Calculated properties

brannerite-type manganese metavanadate
functional: r2SCAN+U
root-mean-square displacement of manganese atoms along a at 298 K: 0.094 Å
rms displacement of Mn along the b axis at 298 K: 0.090 Å
rms thermal displacement of Mn atoms parallel to c at 298 K: 0.082 Å
root-mean-square displacement of vanadium atoms along a at 298 K: 0.073 Å
rms displacement of V along the b axis at 298 K: 0.061 Å
rms thermal displacement of V atoms parallel to c at 298 K: 0.070 Å

NiMgSi2O6 [C2/c]
functional: r2SCAN+U
root-mean-square displacement of magnesium atoms along a at 298 K: 0.084 Å
rms displacement of Mg along the b axis at 298 K: 0.077 Å
rms thermal displacement of Mg atoms parallel to c at 298 K: 0.071 Å
root-mean-square displacement of nickel atoms along a at 298 K: 0.066 Å
rms displacement of Ni along the b axis at 298 K: 0.064 Å
rms thermal displacement of Ni atoms parallel to c at 298 K: 0.061 Å

MoCaN3 [C2/m]
functional: r2SCAN
root-mean-square displacement of calcium atoms along a at 298 K: 0.091 Å
rms displacement of Ca along the b axis at 298 K: 0.080 Å
rms thermal displacement of Ca atoms parallel to c at 298 K: 0.080 Å
root-mean-square displacement of molybdenum atoms along a at 298 K: 0.064 Å
rms displacement of Mo along the b axis at 298 K: 0.072 Å
rms thermal displacement of Mo atoms parallel to c at 298 K: 0.061 Å

denningite-type MnCuTe4O10
functional: r2SCAN+U
rms thermal displacement of O atoms parallel to c at 298 K: 0.086 Å
rms displacement of O perpendicular to c at 298 K: 0.122 Å

W3Sc2Ba6O18 [R-3m]
functional: r2SCAN
rms thermal displacement of O atoms parallel to c at 298 K: 0.085 Å
rms displacement of O perpendicular to c at 298 K: 0.087 Å

Ba3NF3 [P21/m]
functional: r2SCAN
root-mean-square displacement of barium atoms along a at 298 K: 0.101 Å
rms displacement of Ba along the b axis at 298 K: 0.104 Å
rms thermal displacement of Ba atoms parallel to c at 298 K: 0.114 Å
root-mean-square displacement of nitrogen atoms along a at 298 K: 0.118 Å
rms displacement of N along the b axis at 298 K: 0.110 Å
rms thermal displacement of N atoms parallel to c at 298 K: 0.153 Å

OsLi4H6 [R-3c]
functional: r2SCAN
rms thermal displacement of Li atoms parallel to c at 298 K: 0.160 Å
rms displacement of Li perpendicular to c at 298 K: 0.159 Å
rms thermal displacement of Os atoms parallel to c at 298 K: 0.094 Å
rms displacement of Os perpendicular to c at 298 K: 0.092 Å
rms thermal displacement of H atoms parallel to c at 298 K: 0.176 Å
rms displacement of H perpendicular to c at 298 K: 0.178 Å

BaMg5Bi4 [P-3m1]
functional: r2SCAN+rVV10
rms thermal displacement of Ba atoms parallel to c at 298 K: 0.113 Å
rms displacement of Ba perpendicular to c at 298 K: 0.114 Å
rms thermal displacement of Mg atoms parallel to c at 298 K: 0.135 Å
rms displacement of Mg perpendicular to c at 298 K: 0.138 Å
rms thermal displacement of Bi atoms parallel to c at 298 K: 0.109 Å
rms displacement of Bi perpendicular to c at 298 K: 0.119 Å

Ru3HfBa4O12 [R-3m]
functional: r2SCAN
rms thermal displacement of Ba atoms parallel to c at 298 K: 0.100 Å
rms displacement of Ba perpendicular to c at 298 K: 0.086 Å
rms thermal displacement of Hf atoms parallel to c at 298 K: 0.058 Å
rms displacement of Hf perpendicular to c at 298 K: 0.060 Å
rms thermal displacement of Ru atoms parallel to c at 298 K: 0.056 Å
rms displacement of Ru perpendicular to c at 298 K: 0.062 Å

BaSiP2 [C2/c]
functional: r2SCAN+rVV10
root-mean-square displacement of barium atoms along a at 298 K: 0.124 Å
rms displacement of Ba along the b axis at 298 K: 0.124 Å
rms thermal displacement of Ba atoms parallel to c at 298 K: 0.102 Å
root-mean-square displacement of silicon atoms along a at 298 K: 0.084 Å
rms displacement of Si along the b axis at 298 K: 0.084 Å
rms thermal displacement of Si atoms parallel to c at 298 K: 0.085 Å

Sc2La2BaO7 [P42/mnm]
functional: r2SCAN
rms thermal displacement of O atoms parallel to c at 298 K: 0.090 Å
rms displacement of O perpendicular to c at 298 K: 0.090 Å

CsBiSiS4 [P21/c]
functional: r2SCAN+rVV10
root-mean-square displacement of cesium atoms along a at 298 K: 0.134 Å
rms displacement of Cs along the b axis at 298 K: 0.158 Å
rms thermal displacement of Cs atoms parallel to c at 298 K: 0.211 Å
root-mean-square displacement of bismuth atoms along a at 298 K: 0.129 Å
rms displacement of Bi along the b axis at 298 K: 0.127 Å
rms thermal displacement of Bi atoms parallel to c at 298 K: 0.110 Å